When GeI2 (trigonal, P-3m1) is measured, the formation enthalpy is -78 kJ/mol. When GeI2 (P-3m1) is calculated with r²SCAN+rVV10, the formation energy per atom is -0.31 eV per atom. When Mg7FeSi4O16 (P-1) is calculated with r²SCAN+U, the cell volume per atom is 10.4 Å³/atom. When the (10-14) surface of SrLa7Al8O24 (Pm-3m) is calculated with DFT (r2SCAN), the surface energy γ is 1.59 J/m2. We ran DFT (r2SCAN) on Sr2CuRuO6 (P4/mbm) and found that its formation energy per atom is -1.89 eV per atom. We ran r²SCAN+rVV10 on La3CS2(110) surface (I4/mmm) and found that its WF is 2.21 eV. When Mg4CdTe5 (I-4) is calculated with hybrid DFT (HSE06), the calculated energy gap is 2.95 eV. When a (20-1)-oriented surface of Cu2O (copper oxide) (C2/m) is calculated with r²SCAN+U, the surface energy γ is 0.64 J/m2. We ran r²SCAN+rVV10 on LaZrN2 (lanthanum zirconium nitride) (R-3m) and found that its formation energy per atom is -1.84 eV per atom. We ran hybrid DFT (HSE06) on MgZnGeSeBrCl3 (Pm) and found that its calculated energy gap is 2.86 eV. We ran hybrid DFT (HSE06) on Ba3AlN3 (P21/c) and found that its calculated E_g (direct) is 2.21 eV and its bandgap calculated with spin–orbit coupling (SOC) is 2.12 eV. We ran r²SCAN+rVV10 on CsCdZn3Ga3Al2Te3Se9(-123) surface (P1) and found that its surface energy γ is 0.57 J/m2. We ran r²SCAN+U on Sr2GaCrO6 (strontium gallium chromium oxide) (Fm-3m) and found that its site magnetic moment (max.) is 1.02 μB, its saturation magnetisation μ_0M_s is 0.10 T and its energy advantage of parallel spin alignment over the best alternative arrangement is 14 meV per magnetic atom. When the (40-1) surface of CdBe3S4 (P21) is calculated with r²SCAN+rVV10, the surface energy γ is 0.68 J/m2. When the (112) surface of LaB2C2 (P4/mbm) is calculated with DFT (r2SCAN), the surface energy γ is 1.70 J/m2. We ran DFT (r2SCAN) on KNiAlH6 (potassium nickel aluminum hydride) (Imma) and found that its cell volume per atom is 9.6 Å³/atom. When TiMoGa2Ge2 (titanium molybdenum gallium germanide) (P-1) is calculated with DFT (r2SCAN), the density is 7.69 g/cm3, the E_coh is 4.23 eV per atom and the total density of states (TDOS) at E_F is 0.417 per eV per atom. When Ni(NO3)2 (P-1) is calculated with DFT-PBEsol, the bulk modulus B is 15 GPa. We ran DFT (r2SCAN) on Rb2BaO2 (P-3m1) and found that its net magnetic moment μ is 0.00 μB/atom. When the (110) surface of RuSeS (P213) is calculated with DFT (r2SCAN), the surface energy γ is 1.42 J/m2. When GdNbO4 (C2/c) is calculated with DFT (r2SCAN), the shear modulus μ is 59 GPa and the elastic modulus is 156 GPa. We ran PBE0 on SrSi4O9 (P21) and found that its net magnetic moment μ is 0.00 μB/atom. When GaAl3Te4 (gallium aluminum telluride) (R-3m) is calculated with HSE06+D3, the calculated E_g (direct) is 0.62 eV and the density is 4.68 g/cm3. When Ba2Ta2O7 (barium tantalum oxide) (Cmcm) is calculated with hybrid DFT (HSE06), the calculated E_g (direct) is 4.50 eV, the density is 7.61 g/cm3 and the energy above the convex hull of competing phases is 5 meV per atom. When Mg3CoV4P16O48 (P2) is calculated with r²SCAN+U (remark: the magnetic order is undecided), the net magnetic moment μ is 0.12 μB/atom.